First-principles data

crystal, space group, theory, result
TbCe2Rb3S6, C2/m, r²SCAN+rVV10, M_tot (excl. Tb 4f) 2 μB per formula unit; magnetization μ_0M (Tb-4f moments not included) 0.067 T
TbCeRb2Se4, P2/m, r²SCAN+rVV10, M_tot (excl. Tb 4f) 1 μB per formula unit; magnetization μ_0M (Tb-4f moments not included) 0.046 T
TbEuLiS3, C2/m, DFT-r2SCAN, M_tot (excl. Tb 4f) 0.00 μB per formula unit